Computed values

Task: estimate the r2SCAN+rVV10 result for a (0001)-oriented surface of In2Mg2SeS4 (No. 164).
Answer: surface energy σ 0.13 J m-2

Q: What does DFT (r2SCAN) give for a (110)-oriented surface of half-Heusler SnCuMg?
A: The surface energy σ is 1.00 J m-2.

Task: estimate the DFT (r2SCAN) result for a (20-1)-oriented surface of ordered Ge0.5Si0.5 (No. 4).
Answer: surface energy σ 1.34 J m-2

Q: What does r2SCAN+rVV10 give for a (100)-oriented surface of silver dicyanamide (No. 11) (remark: perhaps lowered by a distortion)?
A: The surface energy σ is 0.19 J m-2.

Task: estimate the DFT (r2SCAN) result for the (11-22) surface of Lu5Ir3 (P63/mcm).
Answer: surface energy σ 1.23 J m-2

Task: estimate the r2SCAN+rVV10 result for a (101)-oriented surface of NbTlSe3 (No. 62).
Answer: surface energy σ 0.38 J m-2

Q: What does r2SCAN+rVV10 give for a (01-18)-oriented surface of MgBiSe2 (No. 166) (remark: perhaps lowered by a distortion)?
A: The surface energy σ is 0.19 J m-2.

Q: What does r2SCAN+rVV10 give for the (01-18) surface of ZnAlAsSe (R3m)?
A: The surface energy σ is 0.78 J m-2.

Task: estimate the DFT (r2SCAN) result for a (10-12)-oriented surface of zirconium carbosulfide MAX phase (No. 194).
Answer: surface energy σ 2.04 J m-2

Q: What does DFT (r2SCAN) give for a (01-12)-oriented surface of BiCu3La3As3 (No. 161)?
A: The surface energy σ is 0.93 J m-2.

Task: estimate the DFT (r2SCAN) result for a (110)-oriented surface of cubic perovskite NbBaO3 (No. 221).
Answer: surface energy σ 1.52 J m-2

Q: What does DFT (r2SCAN) give for the (311) surface of Mg6TiO8 (Fm-3m) (remark: may be polar)?
A: The surface energy σ is 2.04 J m-2.

Q: What does DFT (r2SCAN) give for a (110)-oriented surface of α-cadmium diphosphide?
A: The surface energy σ is 0.61 J m-2.

Q: What does DFT (r2SCAN) give for a (010)-oriented surface of wolframite-type indium tantalate?
A: The surface energy σ is 0.97 J m-2.

Q: What does DFT (r2SCAN) give for a (001)-oriented surface of Pd2Zr (No. 139)?
A: The surface energy σ is 1.71 J m-2.

Q: What does DFT (r2SCAN) give for a (310)-oriented surface of half-Heusler BiNiY (No. 216) (non-spin-polarized)?
A: The surface energy σ is 1.28 J m-2.